Computed values

Within r2SCAN, W3Ta in #166 (on the lattice of W3Fe) is found to have a mean distance to the nearest neighbour of 2.680 Å and a mean distance from the Ta site to its 8 nearest neighbours of 2.688 Å.
Within r2SCAN, CoBiS in #31 (+2.25% biaxial strain in the (010) plane, other dimensions held) is found to have a mean distance to the nearest neighbour of 2.420 Å, a shortest distance from Co to its first shell of neighbours of 2.327 Å and a longest distance from Co to its first shell of neighbours of 2.608 Å.
Within r2SCAN, RbNa2SbO4 in #121 (+3% biaxial strain in the (001) plane, other dimensions held) is found to have a mean distance to the nearest neighbour of 2.157 Å, a shortest distance from Rb to its first shell of neighbours of 2.975 Å and a longest distance from Rb to its first shell of neighbours of 3.165 Å.
CsK2As in #225 (on the lattice of CsK2Sb) was studied in r2SCAN, where its mean distance to the nearest neighbour equals 3.744 Å and its mean distance from the As site to its 8 nearest neighbours equals 3.744 Å.
Within r2SCAN, Cu4Ni2Sn3Sb3 in #155 (+3% biaxial strain in the (11-20) plane, other dimensions held) is found to have a mean distance to the nearest neighbour of 2.614 Å, a shortest distance from Sn to its first shell of neighbours of 2.693 Å and a longest distance from Sn to its first shell of neighbours of 2.777 Å.
Within r2SCAN, CdAlGaSe3Te in P1 (+3% biaxial strain in the (100) plane, other dimensions held) is found to have a mean distance to the nearest neighbour of 2.498 Å, a shortest distance from Ga to its first shell of neighbours of 2.446 Å and a longest distance from Ga to its first shell of neighbours of 2.630 Å.
Within r2SCAN+D3(BJ), KH2I in #59 (remark: doubtful) is found to have a mean distance to the nearest neighbour of 2.082 Å, a lattice constant a of 4.836 Å, a lattice constant c of 9.197 Å and a mean distance from the K site to its 6 nearest neighbours of 3.498 Å.
Ag2Al2Se3Te in #5 (-3% biaxial strain in the (001) plane, other dimensions held) was studied in r2SCAN, where its mean distance to the nearest neighbour equals 2.447 Å, its shortest distance from Al to its first shell of neighbours equals 2.364 Å and its longest distance from Al to its first shell of neighbours equals 2.571 Å.
Within PBEsol, AgGa2Zn5 in #12 (on the lattice of AgGa2Al5) is found to have a mean distance to the nearest neighbour of 2.842 Å and a mean distance from the Zn site to its 12 nearest neighbours of 2.855 Å.
Within HSE06, KRbIn2As2O in #8 (+1.5% shear strain between [010] and [100]) is found to have a mean distance to the nearest neighbour of 2.524 Å, a shortest distance from K to its first shell of neighbours of 2.945 Å and a longest distance from K to its first shell of neighbours of 2.946 Å.
Ta2HfW3 in #65 (on the lattice of Ta2NbW3) was studied in r2SCAN, where its mean distance to the nearest neighbour equals 2.753 Å and its mean distance from the Hf site to its 8 nearest neighbours equals 2.827 Å.
Within r2SCAN, R-Nb2O5 (+3.6% shear strain between [010] and [001]) (remark: doubtful: two programs disagree under PBEsol) is found to have a mean distance to the nearest neighbour of 1.853 Å and a shortest distance from O to its first shell of neighbours of 1.774 Å.
wurtzite BeO in #186 (+4.5% shear strain between [1-100] and [11-20]) was studied in r2SCAN, where its mean distance to the nearest neighbour equals 1.630 Å, its shortest distance from Be to its first shell of neighbours equals 1.630 Å and its longest distance from Be to its first shell of neighbours equals 1.657 Å.
Rb2WOCl5 in I4mm (+1.5% uniaxial strain along [001], other dimensions held) was studied in r2SCAN, where its mean distance to the nearest neighbour equals 2.502 Å, its shortest distance from O to its first shell of neighbours equals 1.705 Å and its longest distance from O to its first shell of neighbours equals 1.705 Å.
Within r2SCAN, Ti2NiAg in Fm-3m (on the lattice of Sc2NiAg) is found to have a mean distance to the nearest neighbour of 2.848 Å and a mean distance from the Ti site to its 8 nearest neighbours of 2.848 Å.
KSrCO3F in P-6m2 (-3% biaxial strain in the (0001) plane, other dimensions held) was studied in r2SCAN, where its mean distance to the nearest neighbour equals 1.823 Å, its shortest distance from K to its first shell of neighbours equals 2.878 Å and its longest distance from K to its first shell of neighbours equals 2.941 Å.
BaCdTe2 in #119 (on the lattice of BaCuTe2) was studied in PBEsol, where its mean distance to the nearest neighbour equals 2.847 Å and its mean distance from the Cd site to its 4 nearest neighbours equals 2.631 Å.
rhombohedral perovskite LaAlO3 (+2% uniaxial strain along [11-20], other dimensions held) was studied in r2SCAN, where its mean distance to the nearest neighbour equals 2.032 Å, its shortest distance from O to its first shell of neighbours equals 1.908 Å and its longest distance from O to its first shell of neighbours equals 1.922 Å.
VIrGe in #216 (on the lattice of VCoGe) was studied in r2SCAN, where its mean distance to the nearest neighbour equals 2.368 Å and its mean distance from the Ir site to its 8 nearest neighbours equals 2.368 Å.
BeTe in #216 (+0.75% shear strain between [110] and [001]) was studied in r2SCAN, where its mean distance to the nearest neighbour equals 2.447 Å, its shortest distance from Te to its first shell of neighbours equals 2.447 Å and its longest distance from Te to its first shell of neighbours equals 2.457 Å.
La4GaPS2 in #10 (on the lattice of Y4GaPS2) was studied in r2SCAN, where its mean distance to the nearest neighbour equals 2.816 Å and its mean distance from the La site to its 6 nearest neighbours equals 2.838 Å.
GaAl2As2Sb in #44 (+3.6% biaxial strain in the (010) plane, other dimensions held) was studied in r2SCAN, where its mean distance to the nearest neighbour equals 2.536 Å, its shortest distance from Al to its first shell of neighbours equals 2.506 Å and its longest distance from Al to its first shell of neighbours equals 2.708 Å.
Pb2BiInS5 in Cmc21 (on the lattice of Ba2BiInS5) was studied in HSE06, where its mean distance to the nearest neighbour equals 2.622 Å and its mean distance from the Pb site to its 8 nearest neighbours equals 3.343 Å.
Within r2SCAN, InGaAl2N4 in #111 (+2.4% biaxial strain in the (110) plane, other dimensions held) is found to have a mean distance to the nearest neighbour of 1.971 Å, a shortest distance from Ga to its first shell of neighbours of 2.002 Å and a longest distance from Ga to its first shell of neighbours of 2.015 Å.